Simulation summary

r2SCAN+rVV10 gives the reaction O-GaEt2* + N2O → O-GaEt(OEt)* + N2 (oxidant's insertion; following O-H* + GaEt3 → O-GaEt2* + C2H6; the grafted Ga is bonded to one O and one OH of the surface) on α-cristobalite SiO2(101) surface with 4.9 single silanol groups/nm² (slab area 1.63 nm² per cell) a new Ga-O bond length in the product of 1.82 Å and a new C-O bond length in the product of 1.43 Å.